First-principles data

Compound	Symmetry	Theory	Mean electron mass [m_e]
ordered Sc$_{0.8}$Ga$_{0.2}$N	Immm, no. 71	r2SCAN meta-GGA	0.32
ordered Cs$_{0.5}$Na$_{0.5}$SnCl$_3$	R3, no. 146	r2SCAN meta-GGA	1.10
Al2SeS	P2/m	r2SCAN+D3(BJ)	0.44
Na2ScBO4	I-4	DFT (PBEsol)	0.54